First-principles data

## CdGeI4 (Pm, monoclinic), 2D sheet, 1L
PBE+D3(BJ) results
mean NN distance: 3.006 Å
vertical height h between the lowest and highest atoms: 3.526 Å
a: 4.236 Å
unit-cell parameter b: 7.308 Å

## InGa2As3 (Imm2, orthorhombic), (010)-oriented surface, d_slab = 12.5 Å
HSE03 results
calculated E_g^dir: 1.314 eV

## SiSSe (P3m1, trigonal)
PBE+D3(BJ) results
a: 3.372 Å
lattice constant c: 5.877 Å
density: 3.993 g/cm3
mean NN distance: 2.372 Å
mean interlayer d-spacing: 5.877 Å
lab value: SiSSe (phase not stated): density 2.63 g/cm³ (orthorhombic, shock-synthesised)

## HfVH4 (R-3m)
PET-OMat-S (machine-learned potential) results
V/N: 7.6 Å³/atom

## K2S3 (Cmc2_1, orthorhombic)
PBEsol results
direction-averaged optical dielectric constant: 4.386
n_avg (long-wavelength limit, mean over directions): 2.094

## Na2MoO4 (Fd-3m, cubic), point defect Nb_Mo, sublattice concentration 1/4
PBEsol results
total spin moment m_s of the cell: 1 Bohr magnetons
maximum atom-resolved spin moment: 0.178 Bohr magnetons

## GeCN2O (Cc, monoclinic)
PBEsol results
average bond length from C to its 4 closest atoms: 1.458 Å

## Li4PH (I41/a), (001) surface, 9.0 Å film
PET-OMat-S+D3(BJ) (machine-learned potential) results
surface energy per unit area: 0.95 J m-2

## LaYO3 (P3m1, trigonal), (11-20)-oriented surface, d_slab = 5.7 Å
PBEsol results
calculated E_g^dir: 2.835 eV

## Ta2NbC3 (P-3m1, trigonal), (10-10)-oriented surface, d_slab = 5.4 Å
PBEsol results
mean NN distance: 2.040 Å
z_max − z_min of the slab's atomic positions: 4.290 Å
smallest interatomic separation: 2.008 Å

## Sb6STe8 (C2/m), sheet, 2 layers
LDA results
remark: doubtful
hole effective mass (harmonic mean over directions): 0.293 mₑ

## HfZrTi6Si8 (Cmmm)
LDA results
electronic density of states near the Fermi level (within about 0.4 eV): 0.569 states/eV per atom

## WN2 (P6_3/mmc, hexagonal), (11-20)-oriented surface, d_slab = 4.4 Å
PBE results
surface energy per unit area: 3.24 J m-2

## ordered Sn1.75Ge0.25SiC (Cm, monoclinic)
PET-OMat-S (machine-learned potential) results
largest normal-mode wavenumber at the simulation cell's Brillouin-zone center: 817.6 1/cm
formation energy referenced to the Pmn21 phases of Ge2SiC and Sn2SiC: -0.070 meV per atom

## V2InB2 (Cmmm)
LDA results
electronic density of states near the Fermi level (within about 0.4 eV): 0.797 states/eV per atom

## zinc-blende Si0.5Ge0.5 (F-43m, cubic), (110)-oriented surface, hydrogen-terminated film, 7.8 Å thick
rSCAN results
conduction band minimum below the vacuum level: 3.30 eV